First-principles data

A two-dimensional (2D) nanosheet of NiPtO4 (space group P2/m, no. 10) (1 layer) was studied in PBE, where its ionisation energy equals 7.4 eV.